Calculated properties

Crystal; Symmetry; Case; Functional; IP [eV]
Cu2CdGeSeTe3; Cm; (010) surface, 12.8 Å film; r2SCAN meta-GGA; 5.13